Mo in place of one Si atom 5.0 Å below the Ni/Si-terminated NiSi(010) surface, axes b < a < c; rev-vdW-DF2; height of Mo above the clean surface's top atoms: -4.75 Å; displacement of Mo from the lattice site: 0.41 Å; distance from Mo to the nearest Ni: 2.39 Å; distance from Mo to the nearest Si: 2.57 Å; Bader charge of Mo: 0.64 e; largest displacement of a host atom: 0.50 Å